With r²SCAN, we obtain for LaSc₂Zr (space group P4/mmm, #123) a spectral reflectance R(λ) at 450 nm of 59 %, a spectral reflectance R(λ) at 550 nm of 63 %, a spectral reflectance R(λ) at 633 nm of 63 % and a spectral reflectance R(λ) at 650 nm of 62 %.
Calculations on Pd₈CuGa₂ (space group Immm, #71) with r²SCAN yield a spectral reflectance R(λ) at 450 nm of 57 %, a spectral reflectance R(λ) at 550 nm of 61 %, a spectral reflectance R(λ) at 633 nm of 63 % and a spectral reflectance R(λ) at 650 nm of 63 %.
With r²SCAN, we obtain for RhIr₅ (space group Cmmm, #65) a spectral reflectance R(λ) at 450 nm of 77 %, a spectral reflectance R(λ) at 550 nm of 75 %, a spectral reflectance R(λ) at 633 nm of 75 % and a spectral reflectance R(λ) at 650 nm of 75 %.
Calculations on Zr₂NiPd₃Al₂ (space group P3m1, #156) with r²SCAN yield a spectral reflectance R(λ) at 450 nm of 50 %, a spectral reflectance R(λ) at 550 nm of 46 %, a spectral reflectance R(λ) at 633 nm of 40 % and a spectral reflectance R(λ) at 650 nm of 38 %.
With r²SCAN, we obtain for AgGaAl4 (space group P2/c) a spectral reflectance R(λ) at 450 nm of 88 %, a spectral reflectance R(λ) at 550 nm of 87 %, a spectral reflectance R(λ) at 633 nm of 87 % and a spectral reflectance R(λ) at 650 nm of 86 %.
With r²SCAN, we obtain for Y₈RhGa₂ (space group C2/m, #12) a spectral reflectance R(λ) at 450 nm of 46 %, a spectral reflectance R(λ) at 550 nm of 52 %, a spectral reflectance R(λ) at 633 nm of 54 % and a spectral reflectance R(λ) at 650 nm of 55 %.
Calculations on PtCuAg (space group P3m1, #156) with r²SCAN yield a spectral reflectance R(λ) at 450 nm of 57 %, a spectral reflectance R(λ) at 550 nm of 63 %, a spectral reflectance R(λ) at 633 nm of 66 % and a spectral reflectance R(λ) at 650 nm of 67 %.
With r²SCAN, we obtain for Ca₈AuGa₂ (space group C2/m, #12) a spectral reflectance R(λ) at 450 nm of 55 %, a spectral reflectance R(λ) at 550 nm of 53 %, a spectral reflectance R(λ) at 633 nm of 56 % and a spectral reflectance R(λ) at 650 nm of 57 %.
With r²SCAN, we obtain for Zn₆InGa₂ (space group P4/mmm, #123) a spectral reflectance R(λ) at 450 nm of 80 %, a spectral reflectance R(λ) at 550 nm of 81 %, a spectral reflectance R(λ) at 633 nm of 83 % and a spectral reflectance R(λ) at 650 nm of 84 %.
With r²SCAN, we obtain for BaPdPtIn₂ (space group P4/nmm, #129) a spectral reflectance R(λ) at 450 nm of 43 %, a spectral reflectance R(λ) at 550 nm of 62 %, a spectral reflectance R(λ) at 633 nm of 64 % and a spectral reflectance R(λ) at 650 nm of 64 %.
Calculations on Y₄AlSe₂S (space group P2/m, #10) with r²SCAN yield a spectral reflectance R(λ) at 450 nm of 33 %, a spectral reflectance R(λ) at 550 nm of 37 %, a spectral reflectance R(λ) at 633 nm of 42 % and a spectral reflectance R(λ) at 650 nm of 43 %.
With r²SCAN, we obtain for Sc₄NbRh₅ (space group P4/mmm, #123) a spectral reflectance R(λ) at 450 nm of 34 %, a spectral reflectance R(λ) at 550 nm of 47 %, a spectral reflectance R(λ) at 633 nm of 58 % and a spectral reflectance R(λ) at 650 nm of 59 %.
Calculations on Y₂CoPtSi₄ (space group Amm2, #38) with r²SCAN yield a spectral reflectance R(λ) at 450 nm of 44 %, a spectral reflectance R(λ) at 550 nm of 46 %, a spectral reflectance R(λ) at 633 nm of 44 % and a spectral reflectance R(λ) at 650 nm of 45 %.
Calculations on LaIn₅Al (space group P4/mmm, #123) with r²SCAN yield a spectral reflectance R(λ) at 450 nm of 62 %, a spectral reflectance R(λ) at 550 nm of 67 %, a spectral reflectance R(λ) at 633 nm of 72 % and a spectral reflectance R(λ) at 650 nm of 73 %.
Calculations on Co₄Al₁₃ (space group C2/m, #12) with r²SCAN yield a spectral reflectance R(λ) at 450 nm of 51 %, a spectral reflectance R(λ) at 550 nm of 52 %, a spectral reflectance R(λ) at 633 nm of 51 % and a spectral reflectance R(λ) at 650 nm of 50 %.
Calculations on Ca₂AuGa₇ (space group P4̄m2, #115) with r²SCAN yield a spectral reflectance R(λ) at 450 nm of 62 %, a spectral reflectance R(λ) at 550 nm of 60 %, a spectral reflectance R(λ) at 633 nm of 59 % and a spectral reflectance R(λ) at 650 nm of 59 %.
Calculations on MgRhP (space group Pnma) with r²SCAN yield a spectral reflectance R(λ) at 450 nm of 39 %, a spectral reflectance R(λ) at 550 nm of 38 %, a spectral reflectance R(λ) at 633 nm of 47 % and a spectral reflectance R(λ) at 650 nm of 50 %.
With r²SCAN, we obtain for TaNb4C5 (space group Immm) a spectral reflectance R(λ) at 450 nm of 33 %, a spectral reflectance R(λ) at 550 nm of 43 %, a spectral reflectance R(λ) at 633 nm of 51 % and a spectral reflectance R(λ) at 650 nm of 53 %.
Calculations on ZrNi₂Cu (space group Pmmn, #59) with r²SCAN yield a spectral reflectance R(λ) at 450 nm of 55 %, a spectral reflectance R(λ) at 550 nm of 54 %, a spectral reflectance R(λ) at 633 nm of 57 % and a spectral reflectance R(λ) at 650 nm of 57 %.
With r²SCAN, we obtain for Sc₃IrC₄ (space group Immm, #71) a spectral reflectance R(λ) at 450 nm of 43 %, a spectral reflectance R(λ) at 550 nm of 41 %, a spectral reflectance R(λ) at 633 nm of 37 % and a spectral reflectance R(λ) at 650 nm of 37 %.
With r²SCAN, we obtain for Ca₂Ag₃Al₂ (space group C2/m, #12) a spectral reflectance R(λ) at 450 nm of 57 %, a spectral reflectance R(λ) at 550 nm of 57 %, a spectral reflectance R(λ) at 633 nm of 65 % and a spectral reflectance R(λ) at 650 nm of 66 %.
Calculations on Mg₂Pd₅SnSi₂ (space group P4/mbm, #127) with r²SCAN yield a spectral reflectance R(λ) at 450 nm of 47 %, a spectral reflectance R(λ) at 550 nm of 58 %, a spectral reflectance R(λ) at 633 nm of 63 % and a spectral reflectance R(λ) at 650 nm of 63 %.
With r²SCAN, we obtain for CoNi₂Zn (space group Pmmm, #47) a spectral reflectance R(λ) at 450 nm of 59 %, a spectral reflectance R(λ) at 550 nm of 62 %, a spectral reflectance R(λ) at 633 nm of 68 % and a spectral reflectance R(λ) at 650 nm of 69 %.
Calculations on Au₄Ga₃Sn₃ (space group P3m1, #156) with r²SCAN yield a spectral reflectance R(λ) at 450 nm of 77 %, a spectral reflectance R(λ) at 550 nm of 77 %, a spectral reflectance R(λ) at 633 nm of 77 % and a spectral reflectance R(λ) at 650 nm of 76 %.
Calculations on Mg₃Rh₄Ga (space group P4/mmm, #123) with r²SCAN yield a spectral reflectance R(λ) at 450 nm of 49 %, a spectral reflectance R(λ) at 550 nm of 53 %, a spectral reflectance R(λ) at 633 nm of 53 % and a spectral reflectance R(λ) at 650 nm of 53 %.
Calculations on CaIn₅Bi₂ (space group Pbam, #55) with r²SCAN+rVV10 yield a spectral reflectance R(λ) at 450 nm of 74 %, a spectral reflectance R(λ) at 550 nm of 74 %, a spectral reflectance R(λ) at 633 nm of 76 % and a spectral reflectance R(λ) at 650 nm of 76 %.
Calculations on MnCuSb₂ (space group Amm2, #38) with r²SCAN yield a spectral reflectance R(λ) at 450 nm of 57 %, a spectral reflectance R(λ) at 550 nm of 62 %, a spectral reflectance R(λ) at 633 nm of 67 % and a spectral reflectance R(λ) at 650 nm of 67 %.
Calculations on Mg₃Ru₂PtSn₃ (space group P6̄2m, #189) with r²SCAN yield a spectral reflectance R(λ) at 450 nm of 41 %, a spectral reflectance R(λ) at 550 nm of 43 %, a spectral reflectance R(λ) at 633 nm of 46 % and a spectral reflectance R(λ) at 650 nm of 47 %.
Calculations on La₂PtCu₄Ge₃ (space group P4̄m2, #115) with r²SCAN yield a spectral reflectance R(λ) at 450 nm of 46 %, a spectral reflectance R(λ) at 550 nm of 51 %, a spectral reflectance R(λ) at 633 nm of 56 % and a spectral reflectance R(λ) at 650 nm of 58 %.
Calculations on HfTiInC (space group P3̄m1, #164) with r²SCAN yield a spectral reflectance R(λ) at 450 nm of 46 %, a spectral reflectance R(λ) at 550 nm of 52 %, a spectral reflectance R(λ) at 633 nm of 51 % and a spectral reflectance R(λ) at 650 nm of 51 %.
Calculations on Ta4MoIr5 (space group P4/mmm) with r²SCAN yield a spectral reflectance R(λ) at 450 nm of 58 %, a spectral reflectance R(λ) at 550 nm of 53 %, a spectral reflectance R(λ) at 633 nm of 48 % and a spectral reflectance R(λ) at 650 nm of 47 %.
Calculations on ZrTa₁₄W (space group Cmmm, #65) with r²SCAN yield a spectral reflectance R(λ) at 450 nm of 42 %, a spectral reflectance R(λ) at 550 nm of 37 %, a spectral reflectance R(λ) at 633 nm of 54 % and a spectral reflectance R(λ) at 650 nm of 59 %.